First-principles data

SCAN predicts that Sb2S3 in P61 (under 2 GPa pressure) has a theoretical VBM–CBM gap of 1.10 eV. As measured, Sb2S3 (orthorhombic, Pnma) at ambient pressure has a band gap of 1.72 eV (298 K, direct).
PW91 predicts that Sn2STe in Cm (-3% uniaxial strain along [100], other dimensions held) has a theoretical VBM–CBM gap of 0.00 eV.
LDA predicts that PbBiFeTiO6 in Imm2 has a theoretical VBM–CBM gap of 0.66 eV.
HSE06+D3(BJ) gives GaAs a theoretical VBM–CBM gap of 1.03 eV. In the lab, it shows a band gap of 1.4 eV (300 K).
PBEsol predicts that HfSn3O8 in Pmmm has a theoretical VBM–CBM gap of 1.55 eV.
PBEsol gives Na2TaVO6 in Fm-3m (under 12 GPa pressure) a theoretical VBM–CBM gap of 0.73 eV.
r²SCAN predicts that SnPb2Se2Te in P3m1 has a theoretical VBM–CBM gap of 0.46 eV.
WC gives TiTaC2 in R-3m (under uniaxial strain of -1% in the [0001] direction) a theoretical VBM–CBM gap of 0.00 eV.